Simulation summary

compound  space group  functional  result  observed
Co3Ge  P63/mmc  r2SCAN meta-GGA  magnetisation μ$_{0M}$ 1.13 T; spin polarization at E$_F$ -52 %  -
C$_{12}$H$_{44}$Cl$_2$MnN$_8$O$_{10}$  P$\bar{1}$  r2SCAN+U+rVV10  magnetisation μ$_{0M}$ 0.088 T  -
Cs$_3$Na$_2$LaBr$_9$  P$\bar{3}$m1  r2SCAN+rVV10  magnetisation μ$_{0M}$ 0.021 T; spin polarization at E$_F$ -76 %  -
VNi$_2$  Cmcm  r2SCAN meta-GGA  magnetisation μ$_{0M}$ 0.37 T; spin polarization at E$_F$ 27 %  -
Ba$_4$Au$_2$Zn  Cm  r2SCAN meta-GGA  magnetisation μ$_{0M}$ 0.006 T; spin polarization at E$_F$ -1 %  -
C18H22CuN4O8  P-1  r2SCAN+rVV10  magnetisation μ$_{0M}$ 0.026 T  -
Cs$_4$NpBr$_7$  C2/m  r2SCAN+U  magnetisation μ$_{0M}$ 0.085 T  -
TlMnFe2Cl8  P1  r2SCAN+U+rVV10  magnetisation μ$_{0M}$ 0.15 T  -
Mn$_2$VAl  Fm$\bar{3}$m  r2SCAN meta-GGA  magnetisation μ$_{0M}$ 0.88 T; spin polarization at E$_F$ 12 %  saturation moment per atom 0.485 μB (L21, 5 K)
Mn5Fe4O12  P-1  r2SCAN+U  magnetisation μ$_{0M}$ 0.15 T  -
Na2VOF4  C2/c  r2SCAN+U  magnetisation μ$_{0M}$ 0.11 T  -
CsAgMn$_2$I$_8$  R$\bar{3}$  r2SCAN+U+rVV10  magnetisation μ$_{0M}$ 0.20 T; spin polarization at E$_F$ 100 %  -
KNaPaBr$_6$  P$\bar{3}$1c  r2SCAN+rVV10  magnetisation μ$_{0M}$ 0.036 T  -
Na2Mn2CrS6  C2/m  r2SCAN meta-GGA  magnetisation μ$_{0M}$ 0.55 T; spin polarization at E$_F$ 100 %  -
Ti$_6$FeCo  I4/mmm  r2SCAN meta-GGA  magnetisation μ$_{0M}$ 0.022 T; spin polarization at E$_F$ 7 %  -
LiPa$_2$UO$_8$  F222  r2SCAN meta-GGA  magnetisation μ$_{0M}$ 0.077 T  -
Cs$_3$PbPu$_2$O$_9$  Cm  r2SCAN meta-GGA  magnetisation μ$_{0M}$ 0.042 T  -
La$_3$Ag$_3$Ga  C2/m  r2SCAN meta-GGA  magnetisation μ$_{0M}$ 0.027 T; spin polarization at E$_F$ 0.0 %  -
L12 Fe3Ni  Pm-3m  r2SCAN meta-GGA  magnetisation μ$_{0M}$ 2.29 T; spin polarization at E$_F$ -74 %  -
ZrMn  Fd$\bar{3}$m  r2SCAN meta-GGA  magnetisation μ$_{0M}$ 0.065 T; spin polarization at E$_F$ 3 %  -
MoIr$_2$Al$_8$  Immm  r2SCAN meta-GGA  magnetisation μ$_{0M}$ 0.039 T; spin polarization at E$_F$ 30 %  -
Tl$_2$NiI$_6$  C2/m  r2SCAN+U+rVV10  magnetisation μ$_{0M}$ 0.005 T; spin polarization at E$_F$ 45 %  -
RbNiRhCl$_6$  P312  r2SCAN+U+rVV10  magnetisation μ$_{0M}$ 0.097 T  -
triclinic Chevrel phase EuMo$_6$S$_8$  -  r2SCAN meta-GGA  magnetisation μ$_{0M}$ 0.25 T; spin polarization at E$_F$ 34 %  -
La$_2$CuIrO$_6$  P2$_1$/c  r2SCAN meta-GGA  magnetisation μ$_{0M}$ 0.19 T; spin polarization at E$_F$ -100 %  -
Pa$_3$Pu$_2$O$_9$  I$\bar{4}$m2  r2SCAN+U  magnetisation μ$_{0M}$ 0.74 T; spin polarization at E$_F$ 97 %  -
TiCoNiIn  F-43m  r2SCAN meta-GGA  magnetisation μ$_{0M}$ 0.41 T; spin polarization at E$_F$ 69 %  -
V$_3$Ge$_5$  Pnna  r2SCAN meta-GGA  magnetisation μ$_{0M}$ 0.040 T; spin polarization at E$_F$ -26 %  -
La$_3$Ni$_4$Al$_4$  I$\bar{4}$3m  r2SCAN meta-GGA  magnetisation μ$_{0M}$ 0.070 T; spin polarization at E$_F$ 71 %  -
La2Fe3Al9  C2/c  r2SCAN meta-GGA  magnetisation μ$_{0M}$ 0.074 T; spin polarization at E$_F$ -27 %  -
C26H36MnN2O14  P-1  r2SCAN+rVV10  magnetisation μ$_{0M}$ 0.084 T  -
CaFeO$_3$  Pnma  r2SCAN+U  magnetisation μ$_{0M}$ 0.87 T; spin polarization at E$_F$ 100 %  -